With r²SCAN, we obtain for an O atom (bonded to 2 In and 1 Zn; 2.80 Å from the defect) at an O vacancy holding two H (charge +2; as one H on metal and a hydroxyl; the missing O was bonded to 2 In and 1 Ga; nearest metals Ga at 1.8 Å, In at 2.2 Å, In at 2.4 Å, Ga at 3.4 Å and Zn at 3.5 Å) in amorphous multicomponent oxide with In, Ga and Zn cations in a mole ratio of 3:1:2 (remark: not checked against measurements; a learned potential made the glass; without the cell's charged background, about 0.2 eV higher per unit of positive charge; with the core hole its sign may differ) an O 1s binding energy shift without final-state effects, relative to the O average in the defect-free film of -0.42 eV and a defect-induced initial-state shift in the O 1s binding energy of the same atom of 0.29 eV.